DFT results

formula; case; functional; remark; band velocity relative to the undoped band's (corrected for the array's band folding, valence band, at the level that one hole per dopant would reach); spectral weight kept by the unfolded band (valence band, at the level that one hole per dopant would reach) [%]; share of the band on Mg (valence band, at the level that one hole per dopant would reach) [%]; share of the band on the replaced atom before doping (valence band, at the level that one hole per dopant would reach) [%]
hexagonal SiC (4H, P6₃mc) with 3.0×10²¹ Mg atoms/cm³ occupying 6.25% of the C positions; periodic array of neutral dopants, site beside 4 Si (quasi-cubic), at the undoped r2SCAN lattice, site symmetry 1, no spin-orbit coupling; LAK on r²SCAN geometries; "not checked against measurements; the structure may be peculiar to so small a cell; another form is close in energy, and other methods may prefer it"; 0.81; 63; 0.1; 4.3